Crystal, System, Theory, Remark, Closest Ta···Ta contact [angstrom], min. Ta-to-C NN distance [angstrom], min. Ta-to-Ru NN distance [angstrom], Closest C···C contact [angstrom], min. C-to-Ru NN distance [angstrom], Closest Ru···Ru contact [angstrom]
amorphous Ru₄₈Ta₁₂C₄₀ (a-Ru₄₈Ta₁₂C₄₀), quenched from the melt, DFT-PBEsol, some light atoms bonded to each other; a learned potential made the glass, 2.90, 2.07, 2.50, 1.37, 1.92, 2.39